Computed values

Cd2Mg6KRbP6 (#42) / DFT (LDA) / formation enthalpy -0.55 eV per atom
MoTa2W6Nb3 (#71) / DFT-HSE06 / calculated band gap Eg 0.00 eV
In3GaSe4 (R3m) / r2SCAN+D3(BJ) / unit cell dimension a 3.953 Å / unit-cell edge length c 50.13 Å
Al2FeBiO6 (#146), V(Al)⁰ (site 2 of 2), 40-atom host supercell, chemical potentials taken from the elemental phases / DFT-HSE06 (remark: not the ground state; doubtful: it includes the strain energy of another functional's geometry) / formation enthalpy 11.39 eV
Hg3Cd4Te7 (#44), V(Cd)⁰ (site 3 of 4), 28-atom host supercell, chemical potentials taken from the elemental phases / DFT-HSE06 (remark: doubtful: it includes the strain energy of another functional's geometry) / formation enthalpy 3.32 eV
In7P3As4 (#146), Sn(As) (site 2 of 2), 1 of 8 replaced / DFT-HSE06 / calculated largest gap near EF 0.400 eV / calculated occupied-unoccupied gap 0.000 eV
double perovskite strontium aluminum tantalate (#225), S(O), dopant: S, 8.33% / r2SCAN0 / calculated largest gap near EF 4.966 eV / calculated occupied-unoccupied gap 4.966 eV
AgPdPtB (#160), V(B)⁰, 28-atom host supercell, chemical potentials taken from the elemental phases / DFT-r2SCAN / formation enthalpy 0.39 eV
infinite-layer CuSrO2 (#123), Li(Cu), 1 of 8 replaced / DFT-r2SCAN / unit cell dimension a 3.908 Å / unit-cell edge length c 3.442 Å / ⟨d⟩ from the doped site to its 4 NNs 2.052 Å / relative change in volume per atom -0.095 %
In2Rh(10-10) surface (#189), t_film = 19.2 Å / N12 (remark: doubtful: it includes the strain energy of another functional's geometry) / surface energy γ 1.09 J/m2
V3Se4 (#12) / HISS (remark: not the ground state) / total magnetic moment per atom 0.19 μB per atom
CrIn2ScO6 (#146), Sn(In) (site 2 of 2), 1 of 8 replaced / PBEsol+DMFT / largest lasting magnetic moment of any d shell in the paramagnetic regime 2.932 Bohr magnetons / max. d-shell μ_inst 3.060 Bohr magnetons